First-principles data

## B at the Σ7 (111) twist grain boundary in fcc Cu, 0.86 solute atoms per nm²
r²SCAN results
remark: this method missed its lab check
segregation energy from its most stable site in bulk Cu (negative if bound) (most stable site): -0.59 eV